{"formula": "a-InGaZnO4 (cooling rate 270 K/ps)", "case": "O atom (bonded to 1 In and 2 Ga; to 2 Ga and 1 Zn without the defect; 2.66 Å from the defect) at interstitial H (charge +1; as a hydroxyl; nearest metals Ga at 2.4 Å, Zn at 2.4 Å, Zn at 2.6 Å, Zn at 2.9 Å and Zn at 3.2 Å)", "xc": "HSE06 on r2SCAN geometries", "remark": "such values missed their lab check; a learned potential made the glass", "quadrupole coupling C_Q of ¹⁷O [MHz]": 5.14}